Calculated properties

VTi3HfN5 in No. 8 / MACE-MPA-0 (machine-learned potential) / lowest optical phonon at the zone centre (negative if imaginary) 121.6 cm⁻¹
HfZrCl8 in P2 / PBE+D3(BJ) / lowest optical phonon at the zone centre (negative if imaginary) 40.65 cm⁻¹ / mean electronic relative permittivity 3.307 / long-wavelength refractive index (mean over directions) 1.819